First-principles data

When trigonal NbLiO3 (at 1.5 GPa) is calculated with PBEsol, the change in volume is -1.262 %.

When ordered AgTa0.5Nb0.5O3 [R3, No. 146] is calculated with TPSS (remark: doubtful: it includes the strain energy of another functional's geometry), the formation energy is -1.92 eV per atom.